Calculated properties

| crystal | case | method | remark | result |
|---|---|---|---|---|
| dehydrated a-SiO2 (1.4 free OH nm⁻², strained and exposed Si) | reaction SiH4 → SiH3* + H* (opening one of the surface's Si-O bonds), 1.45 nm² periodic slab model | rev-vdW-DF2//r2SCAN+rVV10 | r2SCAN+rVV10 missed its lab check on barriers; one patch of a glass that a learned potential made; the slab has a lower form | transition-state energy relative to the adsorbed state 0.38 eV; transition-state energy relative to the separated reactants 0.08 eV |
| H-covered Si(111) | reaction Si3H8(g) + H* → Si2H5* + SiH4(g) (exchange with a surface group; the molecule's Si atom gives one of its own H atoms to the leaving group, and takes the surface's) at a surface Si atom, 1.15 nm² cell | RPBE//r2SCAN+rVV10 | not checked against measurements; the saddle covers only part of the step | barrier height ΔE‡ referenced to the adsorbed reactant state 1.89 eV; transition-state energy relative to the separated reactants 2.05 eV; reverse activation energy relative to the adsorbed products 1.90 eV; overall activation energy (maximum energy increase from any state to any later state, including desorption) 2.05 eV |